Calculated properties

Formula, Case, Theory, Remark, Result
amorphous Ga-Zn-O with Ga:Zn = 1:5, "Zn atom (neighbours O at 1.91, 1.95 and 2.01 Å; H at 1.66 Å; nearest metal Ga at 2.76 Å; 1.5 Å from the defect) at an O vacancy holding one H (charge +1; as H on metal; the missing O was bonded to 1 Ga and 3 Zn; nearest metals Zn at 1.5 Å, Zn at 2.1 Å, Zn at 2.1 Å, Ga at 2.4 Å and Zn at 3.4 Å)", HSE06 on r2SCAN geometries, such values missed their lab check; a learned potential made the glass, QCC C_Q for Zn-67 16.5 MHz; quadrupolar asymmetry parameter ηQ 0.77
interstitial F at the coincidence interface of tetragonal MoSi2(110) with β-Si3N4(0001), "interfacial solute density of one atom per 0.53 nm², 3:1 surface cells in coincidence at 29.9°, Si₃N₄ side strained by 3.1% and 2.8%", DFT-PBEsol, "the same calculation in r2SCAN missed its lab check; an idealized interface, with no sites tried inside the Si3N4; the fracture surfaces are metastable; includes a transfer of charge that parted faces wouldn't have", "change in ideal work of separation per segregant atom, Rice-Wang thermodynamic model, segregant on the Si₃N₄ fracture surface (negative if embrittling) -1.95 eV"